Calculated properties

the gas-phase dissociation InCl2(OEt) → InCl(OEt) + Cl; B2GP-PLYP-D3(BJ)//ωB97X-D3(BJ) (remark: not checked against measurements); bond dissociation energy (BDE) at 0 K 3.65 eV
gas-phase dissociation SiCpMe2 → SiMe2 + Cp; r2SCAN-D4//ωB97X-D3(BJ) (remark: not checked against measurements); bond dissociation energy (BDE) at 0 K 2.17 eV